First-principles data

W₂RuFe₃ [Ama2, orthorhombic], -1% (010) biaxial strain by PBEsol => d_max from W to its first coordination shell 2.935 angstrom, strain component in the direction normal to (010) 0.778 %
HfSiC₂ [P6₃mc, hexagonal] by PBEsol => theoretical density 7.378 g/cm^3, mean nearest-neighbour distance 1.945 angstrom, unit-cell parameter a 3.344 angstrom, c-axis lattice parameter 10.72 angstrom, average Hf-site bond length (4 nearest neighbors) 2.112 angstrom